First-principles data

r2SCAN predicts that RbPb2Nb3O10 (space group Pc, #7) has an average volume per atom of 15.0 Å3/atom. r2SCAN gives spinel MgRh2O4 (space group Fd-3m) a ΔEf of -1.50 eV atom⁻¹.